{"formula": "methylated a-SiO2 (SiOCH model) with 2.8 Si-CH3 and 1.4 OH per nm²", "case": "reaction O-H* + MoO2Cl2 → O-MoO2Cl* + HCl at a full inhibitor layer of trimethoxy(propyl)silane (bound by Si(nPr)(OMe)3 + H* → SiC5H13O2* + CH4O; 0.7 per nm²), 1.45 nm² cell", "xc": "r2SCAN+rVV10", "remark": "one patch of a glass that a learned potential made; the slab may have a lower form", "H–Cl distance of the forming or breaking bond in the activated complex [Å]": 1.46, "Mo–O distance of the forming or breaking bond in the activated complex [Å]": 2.01, "O–H distance of the forming or breaking bond in the activated complex [Å]": 1.31, "Mo–Cl distance of the forming or breaking bond in the activated complex [Å]": 2.79}
{"formula": "amorphous Al2O3 with 7.2 OH per nm²", "case": "reaction O-H* + MoCl5 → O-MoCl4* + HCl at a full inhibitor layer of hexafluoroacetylacetone (enol) (bound by Hhfac + OH* → C5HO2F6* + H2O; 2.7 per nm²), 1.11 nm² cell", "xc": "r2SCAN+rVV10", "remark": "one patch of a glass that a learned potential made; the slab has a lower form", "H–Cl distance of the forming or breaking bond in the activated complex [Å]": 1.47, "Mo–O distance of the forming or breaking bond in the activated complex [Å]": 1.94, "O–H distance of the forming or breaking bond in the activated complex [Å]": 1.29, "Mo–Cl distance of the forming or breaking bond in the activated complex [Å]": 2.60}
{"formula": "amorphous TiO2 surface bearing 4.1 OH groups per nm²", "case": "reaction O-H* + TiCl4 → O-TiCl3* + HCl at a full inhibitor layer of butanethiol (bound by BuSH + OH* → C4H9S* + H2O; 2.7 per nm²), less one molecule per cell,, 1.46 nm² cell", "xc": "r2SCAN+rVV10", "remark": "an unconfirmed saddle; one patch of a glass that a learned potential made", "H–Cl distance of the forming or breaking bond in the activated complex [Å]": 1.40, "Ti–O distance of the forming or breaking bond in the activated complex [Å]": 1.96, "O–H distance of the forming or breaking bond in the activated complex [Å]": 1.47, "Ti–Cl distance of the forming or breaking bond in the activated complex [Å]": 3.27}